Crystal & Symmetry & System & Method & Remark & Result \\
\hline
Si–O bond-breaking step in the wet etching of SiO2 (modeled by the Si(OSiH3)F2-OSiH3 cluster) by aqueous HF with H3PO4 & - & 3 further explicit waters, etchant at 1 mol/L, its parts already together, associative path & PBE0-D3(BJ)/SMD//B3LYP-D4 & this method missed its lab check; the change with temperature is unreliable & log10 of the pseudo-first-order Eyring rate constant per bond in s⁻¹ at 80 °C and 1 mol/L preassociated etchant 2.6; log10 of the pseudo-first-order Eyring rate constant per bond in s⁻¹ at 160 °C and 1 mol/L preassociated etchant 2.5 \\
perfect crystal of fcc Cu & - & pulled normal to (111) at 0 K with the lateral lattice held and no shear, in its smallest cell, which allows no slip, tension positive & DFT (PBEsol) & - & normal traction at 0% strain 0.1 GPa; normal traction at 3% strain 7.4 GPa; normal traction at 6% strain 13.2 GPa; normal traction at 9% strain 17.8 GPa; normal traction at 12% strain 21.2 GPa; normal traction at 15% strain 23.6 GPa \\
Pd2B & Pnnm & - & LAK & not checked against measurements & total Fermi surface area, summed over both spins 25.3 Å⁻²; mean Fermi velocity vF 8.48 ×10⁵ m/s; Fermi-level DOS per atom 0.255 states/(eV atom) \\
the gas-phase ion-pair formation e⁻ + BiH3 → BiH2⁺ + H⁻ + e⁻ & - & - & r2SCAN-D4//ωB97X-D3(BJ) & not checked against measurements & 0 K thermochemical threshold energy 10.12 eV \\
CC(O)CCO adsorbed on the Mo(321) surface & - & - & rev-vdW-DF2 & - & q_ads (Bader) -2.90 e; ΔWF on adsorption, 1.11 nm² per adsorbate 0.31 eV; maximum harmonic vibrational wavenumber of the adsorbate 1248 cm^-1 \\
PFO(a) → PO(a) + F(a) on the Ru(0001) facet & - & - & RPBE//rev-vdW-DF2 & - & intrinsic activation energy of the surface step, from the adsorbed reactant 0.79 eV \\
fluorinated β-Ga2O3 (010) surface with an F coverage of 11.6 nm⁻² & - & ligand transfer F* + Al(CH3)3 → CH3* + AlF(CH3)2, which hands CH3 to a top Ga atom (originally bonded to 3 F and 2 O), 1.37 nm² cell & HSE06-D3(BJ)//r2SCAN+rVV10 & r2SCAN+rVV10 missed its lab check on barriers; the saddle may be that of another motion; the surface is metastable, as it has a lower form & relative energy of the transition state, with the separated reactants as zero -2.17 eV; ETS − E_products(ads) 0.72 eV; overall barrier including desorption (largest rise from any state to a later one) 1.54 eV \\
amorphous ZrO2 capacitor with TiN(001) electrodes and 5.2 excess O atoms per nm² & - & Zr atom (bonded to 6 O at 1.91 to 2.21 Å; 3.2 Å into the amorphous ZrO2 from the electrode's outer plane) in a stack & LAK ΔSCF on r2SCAN geometries & atoms' shifts narrowly missed their lab check; one small model of the interface; a final state screened by an electron from the metal, up to 1 eV under the poorly screened one; the oxide's binding energies are probably too high & Zr 3d BE shift vs. ZrF4(g) (solid from EF, gas from E_vac) -9.49 eV \\